Crystal	Symmetry	Case	Theory	Remark	Result
MnFePtNi	No. 44	-	HSE06	doubtful: it relaxed to a cell whose proportions differ from the given one's by over 8%	mean density of states in a window of roughly ±0.4 eV centred on EF 0.332 states/eV per atom; maximum atom-resolved spin moment 4.295 μB
Ag₂CuAu₉	No. 12	+1.5% biaxial strain in the (100) plane	r2SCAN	-	mean density of states in a window of roughly ±0.4 eV centred on EF 0.253 states/eV per atom; E_strained − E_unstrained 3.626 meV atom⁻¹; mean in-plane stress σ∥ (positive = tensile) 2.156 GPa
Nb₄Co₃Ni₃Ga₂	No. 6	-	AM05	-	mean density of states in a window of roughly ±0.4 eV centred on EF 1.181 states/eV per atom
Co3AgPd2Sb6	R-3	-	HSE06	-	mean density of states in a window of roughly ±0.4 eV centred on EF 0.469 states/eV per atom
Mn₃B	No. 121	-	r2SCAN	-	mean density of states in a window of roughly ±0.4 eV centred on EF 1.124 states/eV per atom
Ba₃SrFe₂Se₉	No. 156	at 6 GPa	WC	not the ground state	mean density of states in a window of roughly ±0.4 eV centred on EF 0.810 states/eV per atom; spin polarisation in the vicinity of the Fermi level -6.39 %; maximum atom-resolved spin moment 2.288 μB
TaCoSi	No. 131	-	TASK	-	mean density of states in a window of roughly ±0.4 eV centred on EF 0.579 states/eV per atom
ScPd3	Pm-3m	on the lattice of CmPd3	r2SCAN	-	mean density of states in a window of roughly ±0.4 eV centred on EF 0.669 states/eV per atom
C12H8Br2AgN4	P-1	on the lattice of C12H8Br2CuN4	vdW-DF-cx	doubtful: a missing or small moment may come from starting with too little spin, or none	mean density of states in a window of roughly ±0.4 eV centred on EF 0.104 states/eV per atom
GeSSe	No. 6	-	LDA	-	mean density of states in a window of roughly ±0.4 eV centred on EF 0.248 states/eV per atom
In₃B₃PSb₅	No. 25	-	PBEsol	-	mean density of states in a window of roughly ±0.4 eV centred on EF 0.342 states/eV per atom
Co5CuTi6	Cmmm	-1% biaxial strain in the (100) plane	r2SCAN	-	mean density of states in a window of roughly ±0.4 eV centred on EF 0.694 states/eV per atom; spin polarisation in the vicinity of the Fermi level 44.90 %; maximum atom-resolved spin moment 1.411 μB
spinel CoFe2O4	Fd-3m	at 6 GPa	PBEsol	doubtful: two programs disagree under PBEsol	mean density of states in a window of roughly ±0.4 eV centred on EF 0.788 states/eV per atom; spin polarisation in the vicinity of the Fermi level -91.72 %
AuSnSb	No. 198	-	revTPSS	-	mean density of states in a window of roughly ±0.4 eV centred on EF 0.428 states/eV per atom
ordered Hf₀.₆Ti₀.₄Se₁.₈Te₀.₂	No. 156	at 1.5 GPa	MS0	-	mean density of states in a window of roughly ±0.4 eV centred on EF 0.206 states/eV per atom
ZrNbMn₂	No. 141	spins alternating (001) planes	BEEF-vdW	-	mean density of states in a window of roughly ±0.4 eV centred on EF 0.885 states/eV per atom; maximum atom-resolved spin moment 0.000 μB